First-principles data

According to HSE06 on r2SCAN geometries, a Zn atom (bonded to 4 O; 3.05 Å from the defect) at an O vacancy (charge +2; the missing O was bonded to 3 In; nearest metals In at 2.4 Å, In at 2.5 Å, In at 3.0 Å, Zn at 3.1 Å and In at 3.2 Å) in amorphous In-Ga-Zn oxide (In:Ga:Zn = 3:1:1) (remark: such values missed their lab check; a learned potential made the glass) has a ⁶⁷Zn quadrupole coupling C_Q (eQV_zz/h) of -28.2 MHz.
At the binary-encounter-Bethe (BEB) theory on G0W0 levels//ωB97X-D3(BJ) level, gaseous CuHCl (name: chlorohydridocopper) (remark: not checked against measurements) shows a Maxwellian electron-impact ionization rate coefficient at T_e = 2 eV of 1.6e-16 m³/s, a Maxwellian electron-impact ionization rate coefficient at T_e = 3 eV of 1.4e-15 m³/s, a Maxwellian electron-impact ionization rate coefficient at T_e = 5 eV of 9.8e-15 m³/s and a Maxwellian electron-impact ionization rate coefficient at T_e = 10 eV of 5.1e-14 m³/s.
According to RPBE on rescaled rev-vdW-DF2 geometries, substitutional Sc at the Ru site 4.2 Å below the Ru/Si-terminated (110) surface of CsCl-type RuSi (remark: the same calculation in rev-vdW-DF2 missed its lab check on pure metals) has an E_f(Sc_Ru) with respect to solid Sc and Ru of 1.41 eV.
According to RPBE at r2SCAN's lattice, fluorine on the oxygen site complexed with aluminum on the yttrium site (F_O–Al_Y) in cubic O3Y2 (space group Ia-3) (C1 geometry, q = 0) has an average Al–O bond length over 4 bonds to the defect Al of 1.863 Å and an average F–Y bond length over 2 bonds to the defect F of 2.277 Å.
At the r2SCAN+rVV10 on rescaled r2SCAN geometries level, interstitial iodine (I_i) in Pd (space group Fm-3m) (preferred site, I from HI with H2 evolution) (remark: not checked against measurements; run without spin, though r2SCAN would give the crystal moments; the small cell strains the interstitial, raising its energy) shows an energy of solution ΔE_sol (ZPE not included) of 4.19 eV and a solution energy E_sol with r²SCAN ZPE of 4.22 eV.
At the PBEsol ΔSCF on r2SCAN+rVV10 geometries level, a C atom (in a molecule with no bond to the surface; bonded to 3 C) of intact adsorbed benzaldehyde on Si(100)-(2×1), with one OH and one H on each dimer, and every OH on the same side of the row (coverage 0.85 per nm²) (remark: its lab check passed, but had no case like this; the surface is metastable, as it has a lower form; at best metastable, as a reacted form is lower; less sure, as electrons probably drifted into a level that the hole pulls down) shows a C 1s binding energy (referenced to the vacuum level of the adsorbate-free surface, calibrated to one measured line) of 290.27 eV.
According to r2SCAN on r2SCAN+rVV10 geometries, the reaction Hf-O + HCl → Hf-Cl + H-O of one molecule with one Hf-O bond in non-crystalline HfAl2O5 (one representative bond of length 2.07 Å between the attacked Hf (bound to 7 O) and the departing O (bound to 1 Al and 2 Hf, at 109° and 114° to the bond)) (remark: the same calculation in r2SCAN+rVV10 missed its lab check on reaction energies; a learned potential made the glass; other bonds change too; the search is unsure in glasses with a metal; the molecule falls apart with no barrier; the attacked bond doesn't fully break) has a reaction energy relative to the gas-phase molecule and the pristine glass (negative = exothermic) of 2.12 eV.
According to r2SCAN+rVV10, a C atom (bonded to H and 2 C, and to Hf of the surface; one of 3 alike) of intact adsorbed MgCp2 on bare monoclinic-phase HfO2 (-111) substrate (adsorbate coverage of 0.76 per nm²) (remark: partly dissociated, with a bond stretched by over 18%) has a bond distance R(C–H) of 1.08 Å, a minimum C–C bond length of 1.41 Å, a maximum bond distance r_max(C–C) of 1.42 Å, a d(C–Hf_surf) of 2.69 Å and a Δz above the uppermost heavy atom of the adsorbate-free surface of 1.4 Å.
According to DFT-r2SCAN, the Ti-O pair (Ti on Nb's site and interstitial O) in Nb (space group Im-3m) (108-site supercell, pair separation 1.95 Å, 4 common host neighbors, O coordinated by 5 Nb) has a relaxation volume change ΔV_rel on pairing of -1.4 Å3, a maximum host-atom displacement of 0.37 Å, a Ti Bader charge of 0.95 e, a d_min(Ti-Nb) of 2.74 Å, a distance of the titanium atom from its nominal lattice position of 0.37 Å and an O Bader charge of -1.39 e.
According to rev-vdW-DF2//r2SCAN+rVV10, the reaction O-SiH2(NEt2)* + O3 → O-SiH2(NEtCHMe-OOOH)* (oxidant's insertion; following O-H* + SiH2(NEt2)2 → O-SiH2(NEt2)* + HNEt2; the grafted Si is bonded to one O of the surface) on hydroxylated (101) surface of α-cristobalite SiO2, 4.9 OH nm⁻², all single silanols (in-plane supercell area 1.63 nm²) (remark: not checked against measurements) has a product energy referenced to the separated reactants, at the energetically preferred site found of -2.24 eV.
At the PBEsol + non-self-consistent spin-orbit coupling on rescaled r2SCAN geometries level, a free-standing 0.78 nm thick (101) film of SiTa2 (space group I4/mcm) (12 atomic layers thick, terminated on each side by Ta 0.34 Å above the next Si plane before relaxation, current in the [010] direction at 300 K) (remark: not checked against measurements) shows a ballistic conductance per unit width for a Fermi level shift of -0.2 eV of 3.45 G₀/nm, a ballistic conductance per unit width for a Fermi level shift of -0.1 eV of 3.12 G₀/nm, a ballistic conductance per unit width for a Fermi level shift of +0.1 eV of 3.29 G₀/nm and a ballistic conductance per unit width for a Fermi level shift of +0.2 eV of 3.37 G₀/nm.
At the DFT-r2SCAN level, F on O's site in amorphous In-Ga-Zn oxide (In:Ga:Zn = 1:4:1) (at an O site originally bonded to Ga at 1.82 Å, Ga at 2.03 Å, Ga at 2.18 Å, In at 2.34 Å) (remark: a learned potential made the glass; not checked against measurements; one site in one model) shows a Fermi level, counted upwards from the conduction band minimum, at which the ion takes two electrons and parts into a neutral O vacancy and a distant ion (charge +1) of 0.36 eV.
According to DD-PBE0, interstitial H in amorphous Sn-Zn oxide (Sn:Zn = 1:1) (155-atom sample no. 1) (remark: a learned potential made the glass; not checked against measurements) has an E_CBM − ε(+1/-1) for the lowest-energy site at each q (hydride only at q = -1) of -0.76 eV and a thermodynamic (+1/-1) level measured downwards from the conduction band minimum, with the site optimized separately for each charge state of -0.15 eV.
According to B3LYP-D4/C-PCM, the first transition state in the aqueous cleavage of the Si-N bond of Si(NHSiH3)2(NH2)-NH2 (a cluster model of silicon nitride) by F⁻ with NH4⁺ (3 further explicit waters, etchant at 1 mol/L, its parts already together, associative path; at this point: Si-F forms) has a length of the Si–N bond to the leaving group of 1.718 Å, an imaginary-mode frequency ν_i (magnitude) of 108 1/cm, a length of the forming Si–F bond of 2.326 Å and an angle between the incoming and leaving groups at the reaction center of 80 °.
At the HSE06 on r2SCAN geometries level, an O atom (bonded to 3 Ga; 2.80 Å from the defect) at an O vacancy (charge 0; the missing O was bonded to 1 In and 2 Ga; nearest metals Ga at 1.4 Å, In at 2.0 Å, Ga at 2.7 Å, Ga at 2.9 Å and Ga at 3.3 Å) in amorphous ternary oxide containing indium and gallium in a mole ratio of 1 to 5 (remark: such values missed their lab check; a learned potential made the glass) shows a ¹⁷O quadrupole coupling constant (C_Q) of 4.24 MHz.
At the DFT-r2SCAN level, a Ga atom (bonded to 4 O; 3.90 Å from the defect) at interstitial H (charge -1; as H on metal; nearest metals Ga at 1.6 Å, Zn at 2.1 Å, Zn at 2.8 Å, Ga at 2.9 Å and Zn at 3.5 Å) in amorphous ternary oxide containing gallium and zinc in a mole ratio of 2 to 1 (remark: such values missed their lab check; a learned potential made the glass; usually not the lowest form at this charge; includes a lasting rearrangement of the glass) shows a ⁷¹Ga quadrupole coupling C_Q (eQV_zz/h) of 33.3 MHz and an asymmetry parameter of the nuclear quadrupole interaction of 0.32.
According to DFT-r2SCAN, iridium on the yttrium site (Ir_Y) in YAG (Al5O12Y3) has a d_NN(Ir–O) at q = +2 of 2.15 Å, an Ir dopant offset from the lattice site at q = +2 of 0.01 Å, a d_NN(Ir–O) at q = -1 of 2.05 Å, an Ir dopant offset from the lattice site at q = -1 of 0.95 Å, a d_NN(Ir–O) at q = -2 of 2.07 Å and an Ir dopant offset from the lattice site at q = -2 of 1.04 Å.
According to r2SCAN+rVV10 on r2SCAN geometries, iridium interstitial in amorphous ZrSiO4 (defect charge +2, E_F at mid-gap, mean over cells (lowest-energy site in each)) (remark: not checked against measurements; a learned potential made the glass) has a formation energy in the Ir-rich limit (bulk Ir reference) of 3.21 eV and a solution energy relative to a free Ir atom of -4.36 eV.
According to r2SCAN+rVV10, a sheet of NbOI2-type NbOFCl, F side up and Cl side down (relaxed from a polar start) (remark: another form is lower than the polar one) has a lattice constant along the metal–oxygen chains of 3.837 Å, a lattice vector length along the halogen-bridged axis of 6.336 Å and a Δd_M–M, long minus short metal–metal distance across the halogen bridges of 0.696 Å.
At the HSE06+rVV10 on r2SCAN+rVV10 geometries level, one Sc adatom on free-standing monolayer h-BN with a four-atom hole (one N and its three neighbours) whose 6 rim atoms each carry one H (remark: not checked against measurements; a lower state that displaces an atom of the sheet isn't counted) shows an activation energy for penetration of the sheet from its lowest-energy site of 0.99 eV.
According to DFT-HSE06, polar o-HfO2 co-doped on the cation sublattice with Y (6.25%) and V (6.25%) (zero external stress, one Hf28Y2V2O64 SQS supercell, one domain, index 1 for the long axis and 3 for the polar axis, pointing along P relative to fluorite) (remark: not checked against measurements; functionals disagree widely) has a d33 of -2.2 pm/V and a d33,f of a substrate-clamped film along the c axis of -4.98 pm/V.
According to PBEsol on HSE06 geometries, interstitial fluorine complexed with tungsten on the indium site (F_i–W_In) in GaInO4Zn (space group P2/m) (Ga and Zn ordered in rows, charge +1, spin 1/2, on the In site with 6 O at a mean 2.19 Å, about Cs symmetry, nucleus: In with 6 O at 2.12 to 2.32 Å, 3.32 Å from the atom with the most spin, mean of 2 alike) (remark: sensitive to the k-mesh; the sign means little, as η is near 1) has an e²Qq/h of ¹¹⁵In of 178 MHz.
At the PBEsol on rescaled r2SCAN geometries level, a free-standing 2.96 nm thick (101) film of Al3Hf (space group I4/mmm) (D022 structure, 33 atomic layers, both faces Al-terminated and cut 0.90 Å above the next Al layer, 300 K, current along [1-1-1]) (remark: not checked against measurements; partly reconstructed from the ideal cut) shows a ballistic conductance per unit width for a Fermi level shift of -0.2 eV of 17.5 G₀/nm, a ballistic conductance per unit width for a Fermi level shift of -0.1 eV of 16.4 G₀/nm, a ballistic conductance per unit width for a Fermi level shift of +0.1 eV of 13.6 G₀/nm and a ballistic conductance per unit width for a Fermi level shift of +0.2 eV of 12.1 G₀/nm.
According to r2SCAN with HSE06 band edges, interstitial Ni in CuAu-ordered GaAlAs2 (space group P-4m2) (an ordered alloy, in the growth that favours it most, with chemical potentials relative to the elements of -0.35 eV for Ni) (remark: a lower state may be missing; not checked against measurements) has an energy of formation for net charge +2 with the electron chemical potential at the VBM of 1.61 eV, an energy of formation for net charge +1 with the electron chemical potential at the VBM of 1.37 eV, an energy of formation for net charge 0 with the electron chemical potential at the VBM of 1.81 eV, an energy of formation for net charge -1 with the electron chemical potential at the VBM of 4.11 eV, an energy of formation for net charge -2 with the electron chemical potential at the VBM of 5.96 eV and a defect formation enthalpy with the Fermi energy at midgap of 1.81 eV.